Calculated properties

GGA-PBE gives TaFe2 intermetallic in Fd-3m a DOS near E_F (about ±0.2 eV) of 1.281 states/eV per atom, a near-E_F spin polarization of -18.32 % and a max. atomic spin moment m_s of 1.327 Bohr magnetons. GGA-PBE predicts that O3SiZn in R32 (+1.5% uniaxial strain along [11-20]) has an electron effective mass m* of 0.32 m₀. MACE-MPA-0 (machine-learned potential) predicts that Hf2Ta3WC6 in Cm has a lowest ω_opt(Γ) (< 0 if imaginary) of 59.52 1/cm. GGA-PBEsol gives In3NPAs in Imm2 a formation enthalpy of 0.00 eV atom⁻¹. GFN1-xTB (tight binding) predicts that zirconium selenide (ZrSe3) in P21/m (+1% uniaxial strain along [010]) has a strain energy per atom of 0.613 meV/atom and a σ (uniaxial, tension positive) of 0.912 GPa. GGA-PBEsol predicts that RuNiAl2 intermetallic in P4/mmm (-1.5% biaxial strain in the (001) plane) has a DOS near E_F (about ±0.2 eV) of 0.346 states/eV per atom, an average Fermi velocity of 5.410 10⁵ m/s, a strain energy per atom of 6.159 meV/atom and an average in-plane stress (tensile positive) of -5.330 GPa. GGA-PBEsol predicts that Cu2HIO in Pnma has a lowest ω_opt(Γ) (< 0 if imaginary) of -43.98 1/cm. LDA gives CCd2Li4S2 in P4/mmm a DOS near E_F (about ±0.2 eV) of 0.287 states/eV per atom. LDA gives ordered Sn0.5Ge0.25Si0.25 in R3m (-3% uniaxial strain along [0001]) a DOS near E_F (about ±0.2 eV) of 0.182 states/eV per atom, a strain energy per atom of 7.711 meV/atom and a σ (uniaxial, tension positive) of -2.848 GPa. revPBE+D3(BJ)-ATM predicts that h-ScN in P63/mmc (-3% uniaxial strain along [0001]) has a strain energy per atom of 14.09 meV/atom and a σ (uniaxial, tension positive) of -12.02 GPa. GGA-PBEsol gives Na2NiCl4 in I41/amd (+3% biaxial strain in the (001) plane) (remark: doubtful) a near-E_F spin polarization of -99.57 %. GGA-PBEsol gives nickel antimonide (NiSb2) in Pnnm (+0.8% biaxial strain in the (010) plane) a lowest ω_opt(Γ) (< 0 if imaginary) of 84.81 1/cm.